First-principles data

Crystal; Space group; Functional; Er 5d electron count per atom (filled states); Normalized first moment of the occupied Er 5d projected density of states about the VBM [eV]; Si 3p electron count per atom (filled states); Normalized first moment of the occupied Si 3p projected density of states about the VBM [eV]; O 2p electron count per atom (filled states); Normalized first moment of the occupied O 2p projected density of states about the VBM [eV]
Er3Si3O10F; P21/c; r²SCAN; 1.1; -3.00; 0.9; -4.01; 5.1; -2.32